Task: estimate the r²SCAN result for C on O's site next to Hf on Al's site in alpha-Al2O3 [R-3c] (charge +1).
Answer: net Bader charge of one oxygen atom located 2.5 Å from the centre of the defect -1.39 e, net Bader charge of one aluminum atom located 2.7 Å from the centre of the defect 2.47 e, net Bader charge of one oxygen atom located 2.9 Å from the centre of the defect -1.67 e, net Bader charge of one aluminum atom located 3.0 Å from the centre of the defect 2.51 e, net Bader charge of one oxygen atom located 3.1 Å from the centre of the defect -1.56 e and net Bader charge of one oxygen atom located 3.2 Å from the centre of the defect -1.67 e

Task: estimate the harmonic transition-state theory on rev-vdW-DF2 result for the reaction N2H4* → 2 NH2* on Rh(111) precovered with 1.3 hfac per nm² (1.57 nm² cell, hfac: hexafluoroacetylacetonate) (remark: this method missed its lab check on clean surfaces' barriers; any barrier to entering the layer is left out).
Answer: base-10 logarithm of the reaction probability per incident gas molecule at 300 °C, if not blocked by the layer 0.0

Q: What does r²SCAN give for an O atom (bonded to 2 In and 1 Ga; 3.01 Å from the defect) at interstitial H (charge -1; as H on metal; nearest metals In at 1.9 Å, In at 1.9 Å, Ga at 2.6 Å, In at 3.2 Å and Ga at 3.3 Å) in amorphous In-Ga oxide (In:Ga = 2:1) (remark: not checked against measurements; a learned potential made the glass; usually not the lowest form at this charge; includes a lasting rearrangement of the glass; without the cell's charged background, about 0.2 eV higher per unit of positive charge; with the core hole its sign may differ)?
A: The O 1s binding energy shift in the initial-state approximation, relative to the O mean in the pristine film is -0.40 eV and the O 1s binding energy shift in the initial-state approximation, relative to the same atom without the defect is -0.14 eV.

Task: estimate the r²SCAN+rVV10 result for the reaction 1/2 S2(g) → S(surface) on initially bare Cu(100), after adsorbing 7.9 S per nm² (1.01 nm² cell) (remark: this method missed its lab check).
Answer: cumulative average reaction energy up to this coverage, starting from zero -2.28 eV and ΔEr averaged over the coverage interval starting at 3.9 nm⁻² and ending at this coverage -1.66 eV

Task: estimate the ωB97M-V//ωB97X-D3(BJ) result for the gas-phase reaction Pt(NH2)2F4 + NH3 → Pt(NH2)3F3 + HF (remark: this method missed its lab check on activation energies; spin-contaminated; a species has a lower, rearranged form; part of the path wasn't followed, so the barrier may be higher).
Answer: singlet TS enthalpy relative to isolated reactants (T = 298 K) 75.8 kJ/mol

Task: estimate the harmonic transition-state theory on rev-vdW-DF2 result for the reaction Al(C2H5)(acac)* → Al(acac)* + C2H5* on Al-terminated NiAl(100) (acac: acetylacetonate) (remark: this method missed its lab check on barriers; the barrier may be far too high, as the top wasn't joined to the reactant; no saddle, as the path falls straight to the products).
Answer: log10 of the forward rate coefficient in s⁻¹ at 200 °C 1.8, log10 of the forward rate coefficient in s⁻¹ at 300 °C 3.7, log10 of the forward rate coefficient in s⁻¹ at 400 °C 5.1 and common logarithm of the rate constant of the back reaction in s⁻¹ per site, at 300 °C and unit coverages 7.0

Q: What does r²SCAN give for an extra Ba atom in porous organosilicate glass (SiCOH) with two methyl groups to three Si (charge +2, mean over cells' lowest sites) (remark: this method missed its lab check; the glass is a bond-switching model)?
A: The distance from Ba to its nearest neighbor is 2.74 Å.

Task: estimate the r²SCAN+rVV10 with PBEsol's Born charges and ε∞ result for perovskite BaZrO3 with 2 substitutional Bi_Ba and 1 V_Ba in 8 formula units (lowest arrangement found, stress-free, space group P4mm, pseudocubic axes a ≤ b ≤ c, single domain at 0 K and fixed strain) (remark: this method missed its lab check).
Answer: average static dielectric constant 27.8, zero-frequency relative permittivity along a 28.4, static dielectric constant along b 28.4 and zero-frequency relative permittivity for E ∥ c 26.5